First-principles data

PBEsol gives Mn5CuS8 in I-4m2, No. 119 a length of lattice vector a of 6.746 Å and a c of 9.534 Å.